Computed values

[W(OH)2(H2O)4]2+ in water, octahedral structure, 2S + 1 = 3; B3LYP-D4/C-PCM with 12 explicit outer waters; mean bond length from W to hydroxide: 1.926 Å; mean bond length from W to water: 2.150 Å; mean number of hydrogen bonds donated to the outer waters: 9.5; mean number of hydrogen bonds accepted from the outer waters: 1.5